compound & space group & system & functional & remark & E$_{surf}$ [J m⁻²] & experimental value \\
\hline
rhombohedral Fe$_2$S$_3$ & R$\bar{3}$c, #167 & (0001) surface plane, 11.7 Å film & DFT (PBE) & doubtful & 1.14 & - \\
ω-Zr & - & (0001) surface plane, 5.2 Å film & DFT (r2SCAN) & doubtful: it includes the strain energy of another functional's geometry & 2.25 & Zr (α (hcp), P63/mmc): mean surface energy = 1.9 J/m² \\